Computed values

bare, unpassivated (10-10) GaN, surface Ga atom (bonded to 3 N, and to O of the adsorbate; 0.1 Å below the adsorbate-free surface's top heavy atom) beside intact adsorbed MeOH, coverage 1.01 per nm² / r2SCAN+rVV10 (remark: at best metastable, as a reacted form is lower) / shortest bond length Ga-N 1.85 Å / longest bond length Ga-N 1.92 Å / bond length Ga-O (to the adsorbate) 2.04 Å